First-principles data

substitutional Ru on the Co site at the coincidence-site interface of Si-terminated CoSi2(111) and N-terminated WC-structured TaN(0001), solute replacing Co, d = 1.4 Å from the interface plane, solute density 1/0.86 nm⁻², coincidence cell 7:12, twist 10.9°, ε(TaN) = -2.2%, -2.2%
functional: DFT (r2SCAN)
remark: not checked against measurements; an idealized interface, with no sites tried inside the TaN; a lower structure may exist; the clean interface may be only metastable
segregation energy from a substitutional site in bulk CoSi2 (negative if bound): -0.57 eV

Mn-for-Si substitution at the fluorite CoSi2 Σ3 (112)[1-10] STGB, Si substitutional site, 2.1 Å off the boundary plane, 1 solute/1.04 nm²
functional: DFT (r2SCAN)
remark: not checked against measurements
segregation energy from a substitutional site in bulk CoSi2 (negative if bound): -0.30 eV

Cl substituting for Si at the coincidence interface of Si-terminated CoSi2(111) with Ru(0001), substituting for Si 2.5 Å from the interface plane, one solute atom per 0.86 nm², matched at 7:13 surface cells, rotated by 5.2°, Ru strained by 2% and 2%
functional: DFT (r2SCAN)
remark: not checked against measurements; an idealized interface, with no sites tried inside the Ru
segregation energy from a substitutional site in bulk CoSi2 (negative if bound): -0.09 eV